Mg2Zn2STe3 [Pmm2], +3% uniaxial strain along [100], other dimensions held
functional: DFT (PBEsol)
remark: doubtful
relative permittivity ε$_{r}$ (electronic contribution, averaged over directions): 6.896
isotropically averaged refractive index n(λ → ∞): 2.626

Zn$_{2}$Ge$_{2}$P$_{3}$Sb [C2]
functional: DFT (PBEsol)
remark: doubtful
relative permittivity ε$_{r}$ (electronic contribution, averaged over directions): 15.06
isotropically averaged refractive index n(λ → ∞): 3.881

Sr$_{2}$GeN$_{2}$F$_{2}$ [P$\bar{3}$m1]
functional: DFT-LDA
relative permittivity ε$_{r}$ (electronic contribution, averaged over directions): 3.292
isotropically averaged refractive index n(λ → ∞): 1.814

MgCd$_{3}$S$_{4}$ [P$\bar{4}$3m]
functional: DFT (PBEsol)
relative permittivity ε$_{r}$ (electronic contribution, averaged over directions): 5.612
isotropically averaged refractive index n(λ → ∞): 2.369
Δn (n$_{e}$ − n$_{o}$): 0.000